At the PET-OMAD-S (machine-learned potential) level, cubic perovskite CsPbI3 shows a G_Hill of 6.79 GPa, an aggregate Young's modulus Y (VRH) of 17.89 GPa, an elastic modulus C11 of 42.32 GPa, an elastic modulus C12 of 3.48 GPa, an elastic modulus C44 of 2.73 GPa and a Voigt-Reuss-Hill Poisson ratio ν_VRH of 0.319.